{"compound": "h-boron nitride", "space_group": "P6_3/mmc, No. 194", "system": "(B_N–V_N) defect complex, at the measured lattice, charge 0, spin 1/2, about Cs symmetry, nucleus: B with 2 N at 1.43 to 1.46 Å, 3.56 Å from the atom with the most spin", "method": "HSE06", "remark": "in a test radical the isotropic part was over 25% off the all-electron value", "a_iso(¹¹B) [MHz]": -7.39, "b(¹¹B) (A∥ = a + 2b) [MHz]": 1.15}